DFT results

## gaseous Ru(C2H4)⁺, quartet, cation of: (ethylene)ruthenium
ωB97X-D3(BJ) results
Hirshfeld atomic charge of Ru: 0.80 e
Hirshfeld partial charge on the coordinated ethylene: 0.20 e
Hirshfeld ρ_s(Ru): 2.91
Hirshfeld spin population on the ethylene ligand: 0.09

## gaseous Ru(NH2)2, name: diamidoruthenium
ωB97X-D3(BJ) results
remark: a ground state's spin is unsure
Hirshfeld atomic charge of Ru: 0.33 e
Hirshfeld fragment charge of each amide (NH2) ligand: -0.17 e
Hirshfeld ρ_s(Ru): 1.85
sum of Hirshfeld atomic spin populations within each NH2 ligand: 0.07

## gaseous RuH2(PF3)3⁺, doublet, rearranged, cation of: dihydridotris(trifluorophosphine)ruthenium
ωB97X-D3(BJ) results
Hirshfeld atomic charge of Ru: 0.18 e
net charge on each H atom from Hirshfeld population analysis: 0.06 e
Hirshfeld ρ_s(Ru): 0.96
unpaired spin population on each hydrogen from Hirshfeld analysis: 0.00

## gaseous RuOBr3⁻, singlet, anion of: tribromooxoruthenium
ωB97X-D3(BJ) results
Hirshfeld atomic charge of Ru: 0.39 e
Hirshfeld atomic charge of O: -0.33 e
net charge on each Br atom from Hirshfeld population analysis: -0.35 e

## gaseous Ru(OMe)⁺, quintet, cation of: methoxoruthenium
ωB97X-D3(BJ) results
Hirshfeld atomic charge of Ru: 0.95 e
Hirshfeld fragment charge of CH3O: 0.05 e
Hirshfeld ρ_s(Ru): 3.37
Hirshfeld spin population on the methoxo ligand: 0.63

## gaseous Ru(allyl)Br(CO), name: (allyl)bromo(carbonyl)ruthenium
ωB97X-D3(BJ) results
Hirshfeld atomic charge of Ru: 0.37 e
net Hirshfeld charge on the allyl ligand: -0.03 e
Hirshfeld atomic charge of Br: -0.28 e
Hirshfeld partial charge on the carbonyl (CO) ligand: -0.06 e

## gaseous Ru(chd)(CO)3⁺, doublet, cation of: tricarbonyl(1,3-cyclohexadiene)ruthenium
ωB97X-D3(BJ) results
Hirshfeld atomic charge of Ru: 0.37 e
Hirshfeld charge on the 1,3-cyclohexadiene ligand: 0.37 e
Hirshfeld fragment charge of each CO ligand: 0.09 e
Hirshfeld ρ_s(Ru): 0.54
Hirshfeld spin population on the 1,3-cyclohexadiene ligand: 0.27
minimum Hirshfeld spin population on a single CO ligand: 0.05

## gaseous Ru(CO)4(NH3), name: amminetetracarbonylruthenium
ωB97X-D3(BJ) results
Hirshfeld atomic charge of Ru: 0.16 e
minimum Hirshfeld charge on a single CO ligand: -0.12 e
most positive stockholder (Hirshfeld) charge on a single carbon monoxide ligand: -0.05 e
net Hirshfeld charge on coordinated NH₃: 0.26 e

## gaseous RuOBr2⁺, doublet, cation of: dibromooxoruthenium
ωB97X-D3(BJ) results
Hirshfeld atomic charge of Ru: 0.70 e
Hirshfeld atomic charge of O: -0.05 e
net charge on each Br atom from Hirshfeld population analysis: 0.17 e
Hirshfeld ρ_s(Ru): 0.56
Hirshfeld ρ_s(O): -0.12
unpaired spin population on each bromine from Hirshfeld analysis: 0.28

## gaseous RuCpCl(CO)2, name: dicarbonylchloro(cyclopentadienyl)ruthenium
ωB97X-D3(BJ) results
Hirshfeld atomic charge of Ru: 0.33 e
q_Hirshfeld(Cp): 0.07 e
Hirshfeld atomic charge of Cl: -0.37 e
Hirshfeld fragment charge of each CO ligand: -0.01 e

## gaseous Ru(O2CH)⁺, triplet, cation of: (formato)ruthenium
ωB97X-D3(BJ) results
Hirshfeld atomic charge of Ru: 0.94 e
Hirshfeld charge on the formato ligand: 0.05 e
Hirshfeld ρ_s(Ru): 1.93
Hirshfeld spin population on the formato ligand: 0.07

## gaseous RuOI, name: iodooxoruthenium
ωB97X-D3(BJ) results
remark: a ground state's spin is unsure
Hirshfeld atomic charge of Ru: 0.51 e
Hirshfeld atomic charge of O: -0.31 e
Hirshfeld atomic charge of I: -0.20 e
Hirshfeld ρ_s(Ru): 2.36
Hirshfeld ρ_s(O): 0.55
Hirshfeld ρ_s(I): 0.08